| compound | space group | method | screening wavenumber [Å⁻¹] |
|---|---|---|---|
| HfSiO4 | I41/amd | a fit to the RPA's screening (on r²SCAN's bands) | 1.48 |
| KCuZrS3 (potassium copper zirconium sulfide) | Cmcm | a fit to the RPA's screening (on r²SCAN's bands) | 1.26 |
| Sr2CaP2 (strontium calcium phosphide) | Cmc21 | a fit to the RPA's screening (on r²SCAN's bands) | 1.17 |
| Ba2ScSbO6 | Fm-3m | a fit to the RPA's screening (on r²SCAN's bands) | 1.45 |
| As16S17 | P1 | a fit to the RPA's screening (on r²SCAN's bands) | 1.20 |
| Cd3ZnO4 | Pmn21 | a fit to the RPA's screening (on r²SCAN's bands) | 1.27 |
| Li2Ba4Cd3As6 (lithium barium cadmium arsenide) | Cmcm | a fit to the RPA's screening (on r²SCAN's bands) | 1.18 |
| Pb3TiO5 (lead titanium oxide) | P21/m | a fit to the RPA's screening (on r²SCAN's bands) | 1.29 |
| inverse spinel Zn2SnO4 | P4122 | a fit to the RPA's screening (on r²SCAN's bands) | 1.43 |
| BaCaGa4O8 (barium calcium gallium oxide) | Imm2 | a fit to the RPA's screening (on r²SCAN's bands) | 1.38 |
| alpha-Rh2O3 | - | a fit to the RPA's screening (on r²SCAN's bands) | 1.50 |
| BiAuO2 (bismuth gold oxide) | R-3m | a fit to the RPA's screening (on r²SCAN's bands) | 1.29 |
| HgMoO4 (mercury molybdenum oxide) | C2/c | a fit to the RPA's screening (on r²SCAN's bands) | 1.37 |
| As2Te2Se | R-3m | a fit to the RPA's screening (on r²SCAN's bands) | 1.21 |
| MgBe2N2 (magnesium beryllium nitride) | P-3m1 | a fit to the RPA's screening (on r²SCAN's bands) | 1.46 |
| Ba3Sb2O8 | R-3m | a fit to the RPA's screening (on r²SCAN's bands) | 1.35 |